According to DFT-r2SCAN, a Zr4BN(110) slab (space group Imma) has a surface energy of 1.7 J/m².

At the DFT-r2SCAN level, Pr2ScSi2 (space group P4/mbm) shows a formation energy from the elements of -0.8 eV/atom.

At the DFT-HSE06 level, ordered Mg0.5Cd0.5O (space group R-3m) shows a calculated direct band gap of 3.44 eV, a calculated Eg (with SOC) of 2.95 eV, a density ρ of 6.27 g/cc and a ΔE vs. competing phases of 60 meV atom⁻¹.

At the the study of doping limits (r2SCAN, against HSE06's band edges) level, GaSnO3 (space group P-31m) shows an n-type doping limit (E_CBM − EF) of 0.13 eV and a p-type doping limit relative to the valence band maximum of 2.35 eV.

At the r2SCAN+U+rVV10 level, Li4Fe3GaO8 (space group R-3m) shows a total magnetic moment per atom of 0.0 μB/atom.

At the HSE06+D3 level, Ga4GeSb2Te (space group I-4) shows a calculated direct band gap of 1.17 eV, a calculated Eg (with SOC) of 0.84 eV, a density ρ of 5.64 g/cc and a ΔE vs. competing phases of 6 meV atom⁻¹.

At the DFT-r2SCAN level, HfAu2 (space group Immm) shows a shear modulus of 42 GPa and a Young's modulus of elasticity of 117 GPa.

At the r2SCAN+rVV10 level, Sc2InSe4 (space group Cmcm) shows a bulk elastic modulus of 62 GPa.

At the r2SCAN+U+rVV10 level, Fe2WO6 (space group P42/mnm) shows a formation energy from the elements of -1.9 eV/atom.

According to DFT-r2SCAN, the point defect v_Ag^{0} in K2Ag4S3 (space group C2/m) has a change in total cell magnetization due to one vacancy of 0.00 μ_B.

At the DFT-r2SCAN level, a RbZr4S8(0001) slab (space group R-3m) shows a surface energy of 0.1 J/m².

At the r2SCAN+rVV10 level, LiSbSe2 (space group Pnma) shows a shear modulus of 11 GPa and a Young's modulus of elasticity of 30 GPa.

According to r2SCAN+U+rVV10, a LaNi2SbO6(1-12) slab (space group P-1) has an IP of 6.1 eV.

At the r2SCANh level, NbO(AsO4) (space group P4/n) shows a calculated band gap of 4.7 eV.

According to DFT-r2SCAN, a Zr2CuGa3(111) slab (space group Cm) has a surface energy of 1.6 J/m².

According to HSEsol, Mg5Se4S (space group Immm) has a calculated direct band gap of 2.69 eV, a density ρ of 4.00 g/cc and a ΔE vs. competing phases of 8 meV atom⁻¹.

At the r2SCAN+U level, PbNi2V2O8 (space group I41cd) shows a V/N of 12 A^3/atom.

According to DFT-r2SCAN, Ti2TaC3 (space group Pnma) has a shear modulus of 220 GPa and a Young's modulus of elasticity of 527 GPa.

According to DFT-r2SCAN, a La2MgNi2(101) slab (space group P4/mbm) (no spin) has a work function φ of 2.8 eV.

At the a learned potential, on slabs that it relaxed and DFT didn't level, O3-NaTiO2 (space group R-3m) shows a ⟨γ⟩_Wulff (MLIP-relaxed slabs, not DFT-relaxed) of 0.95 J/m², a surface area share of the dominant form in the equilibrium morphology (slabs relaxed by ML potential, not DFT) of 85.5 %, an equilibrium crystal shape (ECS) flatness (slabs relaxed by ML potential, not DFT) of 1.07, a Wulff shape elongation (MLIP-relaxed slabs, no DFT relaxation) of 1 and a sphericity Ψ of the Wulff construction from slabs optimized with a machine-learned interatomic potential and not with DFT of 0.85.

At the DFT-r2SCAN level, Sc3IrCu2 (space group P-3m1) shows a formation energy from the elements of -0.6 eV/atom.

At the DFT-r2SCAN level, a Ta3Ge2(111) slab (space group P4/mbm) shows a work function φ of 4.6 eV.

According to r2SCAN+U, with faces that a learned potential relaxed and DFT didn't, CoMn2O4 (space group I41/amd) has a formation energy of a 5 nm nanoparticle from MLIP-relaxed slabs (no DFT relaxation) of -1.720 eV/atom.

According to r2SCAN+rVV10, Sr3In4Pb (space group Cmcm) has a formation energy from the elements of -0.6 eV/atom.